* La2O3(0001) (hexagonal, hydroxylated, 10.0 OH/nm²), O atom (in C4H13N2OTi; bonded to H and Ti; accepting an H bond from O) of the adsorbed product of the step O-Ti(NMe2)3* + H2O → O-Ti(NMe2)2(OH)* + HNMe2 (earlier: Ti(NMe2)4 binds at O-H and loses NMe2 as HNMe2), surface coverage 0.83 nm⁻²: HSE06 ΔSCF on r2SCAN+rVV10 geometries (remark: its lab check passed, but had no case like this; one of several forms of this termination; the surface is metastable, as it has a lower form; the substrate's O line converged slowly; the product may have lower forms; a little less sure, as it converged slowly) oxygen 1s core-electron binding energy shift (ΔCEBE) from the same level in the substrate 2.89 eV
* amorphous In-Ga-O with In:Ga = 3:1, O atom (of a hydroxyl; neighbours Ga at 2.00 Å (which has 6 O), In at 2.14 Å (6 O); H at 0.979 Å; 0.98 Å from the defect) at interstitial H (charge +1; as a hydroxyl; nearest metals Ga at 2.5 Å, In at 2.5 Å, Ga at 2.7 Å, In at 2.7 Å and Ga at 3.0 Å): r2SCAN ΔSCF (remark: a learned potential made the glass; includes a lasting rearrangement of the glass; without the cell's charged background, about 0.2 eV higher per unit of positive charge) O 1s core-level shift (CLS) from the mean O binding energy in the pristine film 1.36 eV
* amorphous Ga-Zn-O with Ga:Zn = 2:1, hydroxyl's O at an O vacancy holding two H (charge +2): LAK ΔSCF on r2SCAN geometries (remark: a learned potential made the glass; without the cell's charged background, about 0.2 eV higher per unit of positive charge; some sites include a lasting rearrangement of the glass) mean shift in O 1s core-electron binding energy (ΔCEBE) across 8 sites, measured from the oxygen average in the defect-free film 1.90 eV, O 1s core-level shift (CLS) from the mean O 1s BE of the defect-free film, minimum across 8 sites 0.78 eV, O 1s chemical shift with respect to the average O 1s binding energy in the defect-free film, highest of 8 sites 2.31 eV
* bixbyite indium sesquioxide, Zr-F pair (Zr_In–F_i), charge 0, on the In site with 6 O at 2.13 to 2.23 Å, atom: O with 1 Zr at 2.07 Å, 3 In at 2.08 to 2.61 Å and 1 F at 2.39 Å, 2.1 Å from the defect: PBEsol ΔSCF on r2SCAN geometries (remark: such values missed their lab check) O 1s BE shift vs. pristine crystal -0.38 eV
* monoclinic HfO2(010) between W(110) electrodes with 5.6 more O per nm², O atom (bonded to 1 W at 1.96 Å and 2 Hf at 2.04 to 2.36 Å; 2.4 Å from the defect's centre; 2.2 Å into the monoclinic HfO2(010) from the electrode's outer plane) at interstitial O (1.3 Å outside the electrode's outer plane) in a stack: r2SCAN ΔSCF (remark: atoms' shifts narrowly missed their lab check; one small model of the interface) O 1s core-level shift relative to the same atom in the defect-free structure -0.22 eV
* a-InGaZnO (In:Ga:Zn = 1:4:1), O atom (neighbours Ga at 1.80 Å (which has 3 O), Ga at 1.95 Å (5 O), Zn at 1.95 Å (4 O); 2.7 Å from the defect) at an O vacancy (charge +2; the missing O was bonded to 1 In, 1 Ga and 1 Zn; nearest metals Ga at 2.4 Å, Zn at 2.6 Å, In at 2.6 Å, Ga at 2.8 Å and Ga at 2.9 Å): LAK ΔSCF on r2SCAN geometries (remark: not checked against measurements; a learned potential made the glass; without the cell's charged background, about 0.2 eV higher per unit of positive charge) O 1s core-level shift (CLS) from the mean O binding energy in the pristine film 0.82 eV
* SiO2 on (11-20)-oriented SiC (4H polytype), O atom (bonded to 3 Si at 1.79 to 1.84 Å; 0.3 Å from the defect's centre; 1.0 Å into the 4H-SiC from the interface) at a C vacancy (charge +2; 0.8 Å into the 4H-SiC from the interface) in a stack: r2SCAN ΔSCF on HSE06 geometries (remark: atoms' shifts narrowly missed their lab check; one small model of the interface; atoms move off their sites) O 1s core-level shift relative to the same atom in the defect-free structure 2.71 eV
* HfO2/SiO2 on Si0.5Ge0.5(001) pseudomorphically strained to Si, O atom (bonded to 2 Si at 1.65 to 1.66 Å with an angle of 160°; 2.8 Å from the defect's centre; 2.4 Å into the amorphous SiO2 from the Si0.5Ge0.5/SiO2 interface at the channel's upper face) at a Si dangling bond (backed by one Ge, one O and one Si) with added OH (charge 0; 0.2 Å into the amorphous SiO2 from the Si0.5Ge0.5/SiO2 interface at the channel's upper face) in a stack: r2SCAN ΔSCF on HSE06 geometries (remark: atoms' shifts narrowly missed their lab check; one small model of the interface; the alloy is an ordered stand-in) O 1s core-level shift relative to the same atom in the defect-free structure 0.19 eV